Computed values

Q: What does HSE06 on r2SCAN geometries give for an O atom (bonded to 1 In, 1 Ga and 2 Zn; 2.46 Å from the defect) at interstitial H (charge +1; as a hydroxyl; nearest metals Zn at 2.4 Å, Ga at 2.6 Å, Ga at 2.6 Å, In at 3.1 Å and Zn at 3.2 Å) in low-density amorphous InGaZnO4 (5.53 g/cm³) (remark: such values missed their lab check; a learned potential made the glass)?
A: The NQCC C_Q for ¹⁷O is -3.52 MHz.